Task: estimate the GFN1-xTB (tight binding) result for monoclinic ordered Ge₀.₂₅Si₀.₇₅ (C2) (-4.5% biaxial strain parallel to (001)).
Answer: minimum optical phonon frequency ω_min at the Γ point (imaginary modes negative) 61.48 cm^-1

Task: estimate the PBE result for cubic WFe₂Al (Fm3̄m) (remark: not the ground state).
Answer: minimum optical phonon frequency ω_min at the Γ point (imaginary modes negative) 181.4 cm^-1

Task: estimate the PBEsol result for dolomite-type BaB2TiO6 (R-3).
Answer: minimum optical phonon frequency ω_min at the Γ point (imaginary modes negative) 82.95 cm^-1, average high-frequency dielectric constant 4.190, directionally averaged long-wavelength refractive index 2.047 and birefringence n∥ − n⊥ relative to the optic axis -0.263

Task: estimate the PBEsol result for matlockite-type PbFBr.
Answer: minimum optical phonon frequency ω_min at the Γ point (imaginary modes negative) 42.82 cm^-1, average high-frequency dielectric constant 5.551 and directionally averaged long-wavelength refractive index 2.356